Simulation summary

r2SCAN predicts that monoclinic Tl$_{2}$HfS$_{3}$ (C2/m) has a net magnetic moment of 0.0 μB/atom. r2SCAN predicts that monoclinic NaCuMnS$_{2}$ (P2$_{1}$/m) has a density of 3.76 g/cm³, an energy above competing phases of 18 meV/atom and a cohesive energy of 3.77 eV/atom. r2SCAN predicts that Ca4MnS5 (P4/nmm) has a theoretical least direct gap of 1.22 eV. r²SCAN+rVV10 predicts that hexagonal SrZnSn (P6$_{3}$/mmc) has a bulk modulus of 45 GPa. r2SCAN gives orthorhombic LaNi$_{4}$Zn (Cmmm) a density of 8.39 g/cm³, a cohesive energy of 4.31 eV/atom and a states at Fermi level of 0.642 per eV per atom. a learned potential, which relaxed it where DFT didn't gives orthorhombic Cs$_{2}$CrAs$_{2}$ (Ibam) a volume, as a learned potential alone relaxes it of 33.68 Å³ per atom, a formation energy, as a learned potential alone relaxes it of -0.395 eV per atom and an energy above rivals, as a learned potential alone relaxes it of 46 meV per atom. PBE gives cubic cesium strontium chloride (Pm-3m) a density of 2.90 g/cm³, an energy above competing phases of 14 meV/atom and a cohesive energy of 3.67 eV/atom. r2SCAN gives PbLa2CuO6 (P21/c) a formation energy of -2.3 eV/atom. As measured, Cu2ZnSiS4 (orthorhombic wurtz-stannite, Pmn21) has a density of 3.97 g/cm³ (calculated from X-ray cell). As measured, Cu2ZnSiS4 (wurtz-stannite, Pmn21) has a smallest direct gap of 3.48 eV (single crystal, E parallel to c, extrapolated to 0 K, piezoreflectance). HSE06 gives stannite copper zinc silicon sulfide a theoretical least direct gap of 2.53 eV, a density of 3.96 g/cm³ and an energy above competing phases of 8 meV/atom. PBE gives tetragonal CsTc$_{2}$P$_{2}$ (I4/mmm) a volume of 23 Å³/atom. vdW-DF3-opt2 predicts that cubic SnNH (P2$_{1}$3) has a net magnetic moment of 0.0 μB/atom. r2SCAN predicts that rhombohedral Al$_{3}$O$_{3}$(PO$_{4}$) (R3m) has a volume of 10 Å³/atom. HSEsol predicts that orthorhombic tin telluride (Pnma) has a net magnetic moment of 0.0 μB/atom. HSE06 gives orthorhombic PZT 50/50 (Pmm2) a theoretical least direct gap of 3.69 eV, a density of 7.78 g/cm³ and an energy above competing phases of 38 meV/atom. PBE gives monoclinic K$_{2}$S$_{3}$O$_{10}$ (C2) a formation energy of -1.5 eV/atom. PBEsol+DMFT at 600 K with a fixed double counting predicts that orthorhombic ZrMnBe (Cmcm) (double counting: fixed, kelvin: 600) has a magnetic ions' share of the states at the poorer edge of the gap by DMFT, taken as 0 if there is no gap or a wide band sets it of 0.0 %.